DFT results

* shorted Hf0.5Zr0.5O2 FeCAP (Pca21 phase, (001) orientation) with RuAl(110) on both sides, 8 cation planes thick, ordered alloy, CsCl-type RuAl strained to fit the film, abrupt single-domain model, polarization counted from cubic fluorite, with 1/2 N added for each outermost cation at its top interface, polarized away from the top interface: RPBE on r2SCAN+rVV10 geometries (remark: the same calculation in HSE06 missed its lab check) electron injection barrier at the electrode from which the polarization points away 1.56 eV, conduction-band offset from the electrode Fermi level (P toward the interface) 1.51 eV, hole Schottky barrier height with polarization pointing away from the interface 2.61 eV, EF − EV at the interface that the polarisation points towards 2.65 eV
* MgZn3Se4 in P-43m, Sb on Se's site, an ordered alloy: r2SCAN with HSE06 band edges (remark: a charge may not be stable; the host's gap may be too narrow; this method missed its lab check) E(+/3+) - E_VBM 0.23 eV, E_CBM - E(+/3+) 2.41 eV